Within rigid-ion Morse (force field), BaSr2Sn3O9 [No. 123] (ε_[110] = +0.8%, uniaxial) is found to have a cell volume per atom of 14 Å³ per atom.
Within DFT (LDA), Ga3P2As [No. 44] is found to have a harmonic mean of the directional hole effective masses of 0.172 m_0.